Calculated properties

- (100)-oriented monoclinic TaNb₆Mo₂ surface (C2/m, monoclinic), film thickness 4.9 Å: HSEsol DOS near EF (about ±0.2 eV) 0.611 states/eV per atom
- (11-20)-oriented hexagonal ZrPdAg surface (P6₃/mmc, hexagonal), film thickness 9.4 Å: LDA electron work function 4.08 eV